Simulation summary

## anatase TiO2 (I41/amd), O and Ti on each other's sites, charge: 0
r2SCAN results
remark: ends as another defect, in which an exchanged atom lies far from the site that it was given
swap energy ΔE$_{swap}$ for two nearby atoms: 12.44 eV

## InSiTe3 (P-31m), In and Si on each other's sites, charge: 0
r2SCAN+rVV10 results
swap energy ΔE$_{swap}$ for two nearby atoms: 1.92 eV

## tetragonal SrBiS$_{2}$F (#129), Bi–Sr antisite pair, charge: 0
r2SCAN+rVV10 results
swap energy ΔE$_{swap}$ for two nearby atoms: 1.09 eV

## rhombohedral PbSnTe$_{2}$ (#160), Pb–Sn antisite pair, charge: 0
r2SCAN+rVV10 results
swap energy ΔE$_{swap}$ for two nearby atoms: 0.04 eV

## monoclinic VO$_{3}$ (#12), O–V antisite pair, charge: 0
r2SCAN+rVV10 results
remark: ends as another defect, in which an exchanged atom lies far from the site that it was given
swap energy ΔE$_{swap}$ for two nearby atoms: 1.97 eV

## Sr2Cu(HSeO3)2(SeO3)2 (P-1), Cu and Sr on each other's sites, charge: 0
r2SCAN results
swap energy ΔE$_{swap}$ for two nearby atoms: 3.00 eV

## tetragonal CaAl$_{4}$ (#139), Al–Ca antisite pair, charge: 0
r2SCAN results
swap energy ΔE$_{swap}$ for two nearby atoms: 2.79 eV

## Au3In2 (P-3m1), Au and In on each other's sites, charge: 0
r2SCAN results
swap energy ΔE$_{swap}$ for two nearby atoms: 0.50 eV

## chalcopyrite ZnSiAs$_{2}$, Si–Zn antisite pair, charge: 0
r2SCAN results
swap energy ΔE$_{swap}$ for two nearby atoms: 1.16 eV

## hexagonal Zr$_{5}$Ga$_{3}$ (#193), Ga–Zr antisite pair, charge: 0
r2SCAN results
swap energy ΔE$_{swap}$ for two nearby atoms: 2.43 eV

## tetragonal TaMoN (#129), Mo–Ta antisite pair, charge: 0
r2SCAN results
swap energy ΔE$_{swap}$ for two nearby atoms: 1.56 eV

## Sr2CoWO6 (P-1, No. 2), paired Co-on-W and W-on-Co antisites, charge: 0
r2SCAN+U results
swap energy ΔE$_{swap}$ for two nearby atoms: 3.19 eV